Ga2O3 [C2/m], β-Ga2O3 structure, b < c < a, β = 104°, uniaxial tensile stress along [10-1]
functional: r²SCAN
interatomic distance of the most elongated Ga-O neighbor pair at 0% strain in tension: 2.016 Å
interatomic distance of the most elongated Ga-O neighbor pair at 1% strain in tension: 2.027 Å
interatomic distance of the most elongated Ga-O neighbor pair at 2.5% strain in tension: 2.045 Å
interatomic distance of the most elongated Ga-O neighbor pair at 5% strain in tension: 2.092 Å
interatomic distance of the most elongated Ga-O neighbor pair at 7.5% strain in tension: 2.156 Å
interatomic distance of the most elongated Ga-O neighbor pair at 8.8% strain in tension: 2.209 Å